Computed values

r2SCAN gives an O atom (bonded to 2 In, 1 Ga and 1 Zn; 2.99 Å from the defect) at an O vacancy holding one H (charge -1; as H on metal; the missing O was bonded to 1 In, 1 Ga and 1 Zn; nearest metals Ga at 1.8 Å, Zn at 1.9 Å, In at 2.6 Å, Ga at 2.8 Å and Ga at 3.4 Å) in a-InGaZnO4 at a low density of 5.53 g/cm³ (remark: not checked against measurements; a learned potential made the glass; metals trap two of the electrons, and in HSE06 such forms are almost never as stable as charge +1; without the cell's charged background, about 0.2 eV higher per unit of positive charge; with the core hole its sign may differ) an initial-state O 1s binding-energy shift (relative to its element's mean in the defect-free film) of 0.40 eV and an initial-state O 1s binding-energy shift (relative to the same atom without the defect) of 0.12 eV. PBEsol ΔSCF on r²SCAN+rVV10 geometries gives a B atom (bonded to 3 Cl, and to Ir of the surface) of intact adsorbed BCl3 on clean (111) surface of iridium (coverage 0.98 × 10¹⁴ cm⁻²) (remark: its lab check passed, but had no case like this; at best metastable, as a reacted form is lower) a core-level B 1s binding energy (from the Fermi level, calibrated to one measured line) of 191.05 eV. HSE06-D3(BJ)//r²SCAN+rVV10 gives tricarbonyl(trimethylenemethane)ruthenium adsorbed on a full inhibitor layer of acetic acid (bound by AcOH + NH2* → C2H3O2* + NH3; 4.3 per nm²), less one molecule per cell, on amorphous Si3N4 surface with 4.3 NH2 nm⁻² and 4.3 NH nm⁻² (1.16 nm² of surface per supercell) (remark: not checked against measurements; one patch of a glass that a learned potential made; the slab has a lower form) a molecular adsorption energy (negative if bound) of -0.66 eV. transition-state theory on rev-vdW-DF2//r²SCAN+rVV10 gives HfCl4 adsorbed on a full inhibitor layer of trimethoxy(propyl)silane (bound by Si(nPr)(OMe)3 + H* → SiC5H13O2* + CH4O; 1.6 per nm²), less one molecule per cell, on amorphous Ta2O5 with 4.7 OH per nm² (1.27 nm² cell) (remark: not checked against measurements; one patch of a glass that a learned potential made; the slab has a lower form; with estimated vibrations) a Arrhenius activation energy of molecular desorption (250 °C) of 1.51 eV, a log10 of the rate constant of molecular desorption in s⁻¹ (150 °C) of 0.7, a log10 of the rate constant of molecular desorption in s⁻¹ (250 °C) of 4.1 and a log10 of the rate constant of molecular desorption in s⁻¹ (350 °C) of 6.5. PW6B95-D3(BJ)//ωB97X-D3(BJ) gives the gas-phase ligand exchange Pt(MeCp)(CH3)3 + SiH3N(CH3)2 → Pt(N(CH3)2)(MeCp)(CH3)2 + SiH3CH3 (remark: not checked against measurements) a reaction enthalpy at 298 K of 69.4 kJ/mol. detailed balance with unit sticking on optB88-vdW//rev-vdW-DF2 predicts that adsorbed cyclic CH(CH3)CH2CH2CH2CH2 on the HfN(100) surface exposing both Hf and N (remark: the same calculation in rev-vdW-DF2 missed its lab check on binding energies; the program warned about an electronic state) has a log10 of the desorption rate constant in s⁻¹ (200 °C) of 9.1, a log10 of the desorption rate constant in s⁻¹ (300 °C) of 10.3 and a log10 of the desorption rate constant in s⁻¹ (400 °C) of 11.1. transition-state theory on r²SCAN+rVV10 gives tricarbonyl(2,3-dimethylbutadiene)ruthenium adsorbed on methylated amorphous SiO2 as a model for SiOCH, with 2.8 Si–CH3 nm⁻² and 1.4 OH nm⁻² (10 Pa gas pressure, 1.45 nm² cell) (remark: not checked against measurements; one patch of a glass that a learned potential made; the slab may have a lower form) a log10 of the equilibrium fractional coverage by the intact molecule, ignoring reactions (250 °C) of -8.9. scalar-relativistic CCSD(T) gives the Fe–Ag pair (neutral atoms, isolated) (head-on approach along the lowest potential curve found, at the stated c.m. energy) (remark: not checked against measurements) a distance of closest approach (at 10 eV) of 1.583 Å, a distance of closest approach (at 100 eV) of 1.059 Å, a distance of closest approach (at 300 eV) of 0.820 Å, a distance of closest approach (at 1000 eV) of 0.606 Å and a distance of closest approach (at 3000 eV) of 0.430 Å. r2SCAN gives an O atom (neighbours Ga at 1.83 Å (which has 4 O), Ga at 1.95 Å (5 O), In at 2.21 Å (6 O); 3.92 Å from the defect) at an O vacancy (charge 0; the missing O was bonded to 2 In, 1 Ga and 1 Zn; nearest metals Zn at 1.5 Å, In at 1.9 Å, Ga at 2.5 Å, In at 2.6 Å and Zn at 3.1 Å) in a-InGaZnO (In:Ga:Zn = 2:1:2) (remark: not checked against measurements; a learned potential made the glass; with the core hole its sign may differ) an initial-state O 1s binding-energy shift (relative to its element's mean in the defect-free film) of -0.26 eV and an initial-state O 1s binding-energy shift (relative to the same atom without the defect) of -0.44 eV. r²SCAN+rVV10//rev-vdW-DF2 gives the formation of MoO(OH)N* and H* from MoO(NH)(OH)* on the Mo/N-terminated β-Mo2N(001) slab (remark: this method puts whole depositions too far uphill) a reaction energy (each species adsorbed separately) of -0.16 eV. r²SCAN-D4/SMD//B3LYP-D4 gives aqueous-phase scission of the silicon–oxygen bond in SiF3-OSiH3 (a molecular model for SiO2) by the NH2O⁻ ion (3 additional explicit water molecules, 1 M etchant, associative mechanism) (remark: this method missed its lab check) a Gibbs energy of the fourth transition state relative to the separated reactants (Si-O forms, 25 °C) of -45.0 kJ/mol, a Gibbs energy of the fourth intermediate relative to the separated reactants (adduct, 25 °C) of -73.3 kJ/mol, a Gibbs energy of the fifth transition state relative to the separated reactants (Si-O breaks and H transfer, 25 °C) of -30.4 kJ/mol and a Gibbs energy of the product complex relative to the separated reactants (25 °C) of -66.0 kJ/mol. PBEsol gives the band of the C-C stretch of CH bonded to two C (the 2nd highest in wavenumber of 3 such; one mode per cell) at the reacting site after the step OH* + aniline → NHPh* + H2O on hydroxylated m-HfO2(-111) surface (OH coverage: 2.3 nm⁻² terminal, 2.3 nm⁻² bridging) (computational cell 1.3 nm² in area) (remark: not checked against measurements; the product may have lower forms) an infrared intensity (per cell, field normal to the surface) of 0.1 km/mol. PBEsol on HSE06 geometries predicts that interstitial O (O_i) in monoclinic zirconium dioxide (charge -1, spin 1/2, about C1 symmetry, nucleus: Zr with 8 O at 2.07 to 2.36 Å, 2.21 Å from the atom with the most spin) (remark: this charge is never the stable one; the isotropic part lacks core polarization) has an axial ⁹¹Zr hyperfine coupling b (A∥ = a + 2b) of 0.32 MHz. DD-r²SCAN predicts that the complex formed by an Al vacancy and a Be dopant on an Al site (V_Al–Be_Al) in AlN (aluminum nitride) (spin state with total moment 1 μB for defect charge +1 and 0 μB for defect charge 0, metastable form of the defect at charge 0) (remark: the same atoms are lower as another defect; such values missed their lab check) has a relaxation energy (charge +1, from the geometry of charge 0) of 0.80 eV, a Huang Rhys factor (charge +1, from the geometry of charge 0) of 12, an effective phonon energy (charge +1, along the +1/0 configuration coordinate) of 58 meV, a relaxation energy (charge 0, from the geometry of charge +1) of 0.89 eV, a Huang Rhys factor (charge 0, from the geometry of charge +1) of 13 and an effective phonon energy (charge 0, along the +1/0 configuration coordinate) of 62 meV. r²SCAN+rVV10 gives wurtzite Al0.83Sc0.17N with Lu on 2.08% of the cation sites (stress-free, one quasi-random Al39Sc8LuN48 cell) a density of 3.535 g/cm³, an effective polar phonon frequency (perpendicular to c) of 637 cm-1 and an effective polar phonon frequency (along c) of 550 cm-1. PBE0-D3(BJ)//ωB97X-D3(BJ) predicts that the reaction WH2Cl(g) + e⁻ → WH2(g) + Cl⁻(g) (remark: not checked against measurements) has a thermochemical threshold energy at 0 K of 0.90 eV.